{"compound": "amorphous HfO2 with 6.7 OH per nm²", "system": "reaction O-[C6H11]* + HfCl4 → O-HfCl3* + [C6H11]Cl at a full inhibitor layer of 3-hexyne (bound by hexyne + H* → C6H11*; 2.5 per nm²), less one molecule per cell,, 1.19 nm² cell", "method": "r²SCAN+rVV10", "remark": "one patch of a glass that a learned potential made", "reacting C–Cl bond distance at the saddle point [Å]": 3.71, "reacting Hf–O bond distance at the saddle point [Å]": 1.97, "reacting C–O bond distance at the saddle point [Å]": 2.51, "reacting Hf–Cl bond distance at the saddle point [Å]": 2.38}
{"compound": "Si3N4 (silicon nitride)", "space_group": "P63/m, No. 176", "system": "cleavage along the (0001) plane, β-Si3N4-type structure", "method": "r2SCAN", "remark": "this method missed its lab check; may depend on the slab's thickness; leaves out plastic flow and lattice trapping", "mode I Griffith fracture toughness [MPa m^0.5]": 1.54}
{"compound": "Ba-substituted Pbca ZrO2 (antipolar orthorhombic), Ba/(all cations) = 3.12%, compensating O vacancy site fraction = 1.56%", "system": "clamped to the polar phase's (111) plane at +3% biaxial strain, in its own lowest orientation, one quasi-random Zr31BaO63 cell", "method": "PBEsol", "remark": "not checked against measurements", "ΔE relative to the polar Pca2_1 film [meV per formula unit]": 5.9}
{"compound": "ZrC", "space_group": "Fm-3m", "system": "Ru on Zr's site, rich limits set by the pure elements or spontaneous vacancies, ignoring other compounds", "method": "PBEsol on r²SCAN geometries", "remark": "not checked against measurements", "defect formation energy of dissolved Ru, Zr-rich chemical potentials, bulk Ru reference [eV]": 3.28, "defect formation energy of dissolved Ru, C-rich chemical potentials, bulk Ru reference [eV]": 2.31}